Simulation summary

When Cd replacing Au (CdAu) in FrKAu₄P₂ (I-4m2, No. 119) (1 of 16 replaced) is calculated with r2SCAN, the length of lattice vector c is 14.21 Å, the average distance from the dopant site to its 2 nearest neighbors is 2.452 Å and the relative change in volume per atom is 0.504 %.
When ScAl₂N₃ (Cm, No. 8) is calculated with HSE06, the theoretical maximum bandgap in the neighbourhood of the Fermi energy is 4.762 eV and the theoretical HOMO-LUMO gap is 4.762 eV.
When the (010) facet of Ta₄Pd (Fmmm, No. 69) (9.0 Å slab) is calculated with r2SCAN+SOC, the theoretical band-gap energy is 0.00 eV.
We ran r2SCAN+SOC on MoPt₄ (I4/m, No. 87) and found that its theoretical band-gap energy is 0.00 eV.
We ran PBEsol on MnRu3Ir2 (P2/m) and found that its net magnetization is 0.21 μ_B/atom.
We ran LAK on IrPtPd2Ge4 (Pm) (remark: doubtful: it includes the strain energy of another functional's geometry) and found that its E_mix (ref. IrPdGe₂ and PtPdGe₂, both Pmn21) is -0.523 meV/atom.
When an isolated sheet of PtTa₂S₆ (C2/m, No. 12) (2L) is calculated with r2SCAN+D3(BJ), the mean density of states in a window of roughly ±0.2 eV centred on E_F is 0.110 states/eV per atom.
We ran HISS on the (10-11) surface of CuGaSn (R-3m) (11.0 Å film) and found that its vacuum work function is 4.45 eV.
When the (001) surface of BaSn2O3 (Imma) (10.3 Å film) is calculated with optPBE-vdW, the γ_surf is 0.35 J/m².
We ran PET-OMat-S (machine-learned potential) on Ta₂NbW₂Mo₄ (C2/m, No. 12) and found that its cell volume per atom is 16.6 Å³/atom.
We ran r2SCAN+rVV10 on ZnSbI (Cmcm, No. 63) and found that its theoretical band-gap energy is 0.75 eV.
We ran r2SCAN on the (110) facet of TiTa₂NbC₄ (P4/mmm, No. 123) (6.6 Å slab) (remark: doubtful) and found that its mean density of states in a window of roughly ±0.2 eV centred on E_F is 0.257 states/eV per atom.
When MgZn₅O₆ (C2/m, No. 12) is calculated with LDA (remark: doubtful: it includes the strain energy of another functional's geometry), the formation enthalpy is -1.98 eV atom⁻¹.
When the (001) surface of CrCo4 (I4/m) (5.2 Å film) is calculated with PBEsol (remark: doubtful), the avg. NN distance r_NN is 2.398 Å, the slab thickness d between the centres of the outermost atoms is 3.507 Å and the minimum nearest-neighbour distance is 2.388 Å.
We ran PET-OMat-S (machine-learned potential) on Ba₄AgIn (P4/mmm, No. 123) and found that its elastic constant C44 is 5.74 GPa, its Poisson's ratio ν_H in the Hill approximation is 0.293, its v_L (polycrystal) is 2.194 km/s, its transverse elastic wave velocity in the polycrystal is 1.187 km/s and its Debye temperature from elastic constants is 109.8 K.
When a neutral Pt-on-Mg antisite (PtMg) in MgWPt₂ (P4/mmm, No. 123) (vs. pure elements, 32 atoms/cell) is calculated with HSE06 (remark: doubtful: it includes the strain energy of another functional's geometry), the ΔE_f is 0.00 eV.
When the (001) facet of Pd₄Te (P-42₁c, No. 114) (8.6 Å slab) is calculated with r2SCAN, the γ_surf is 1.15 J/m².
We ran r2SCAN on the (001) facet of TiV₂Si₆ (C222, No. 21) (19.1 Å slab) and found that its mean density of states in a window of roughly ±0.2 eV centred on E_F is 0.485 states/eV per atom.
We ran MACE-MPA-0 (machine-learned potential) on Sr₄Cd₂BiSb₃ (Cm, No. 8) and found that its cell volume per atom is 34.2 Å³/atom.
When CaNi₈ (I4/mmm, No. 139) is calculated with PBEsol, the mean density of states in a window of roughly ±0.4 eV centred on E_F is 1.556 states/eV per atom, the spin polarization around the Fermi energy is -54.29 % and the maximum site-projected spin moment is 0.535 μ_B.
We ran PBEsol on RbCo₃O₆ (C2/m, No. 12) and found that its bulk modulus B is 73 GPa.
When the (11-20) facet of Ca₂SnTe₃ (P-3m1, No. 164) (4.5 Å slab) is calculated with PBEsol, the theoretical smallest valence-to-conduction band gap at the same k-point is 2.128 eV.
We ran MACE-MPA-0 (machine-learned potential) on NbCo₃Al₂ (P4/mmm, No. 123) and found that its cell volume per atom is 12.6 Å³/atom.
We ran HSE06+D3(BJ) on Cl replacing Se (ClSe) (site 2 of 5) in Ga₇AlTe₃Se₅ (P3m1, No. 156) (1 of 15 replaced) and found that its theoretical HOMO-LUMO gap is 0.000 eV and its maximum site-projected spin moment is 0.048 μ_B.